We ran B2GP-PLYP-D3(BJ)//ωB97X-D3(BJ) on the reaction TeH(NCO)(g) + e⁻ → Te(NCO)⁺(g) + H(g) + 2e⁻ (remark: not checked against measurements) and found that its thermochemical onset at 0 K is 11.15 eV.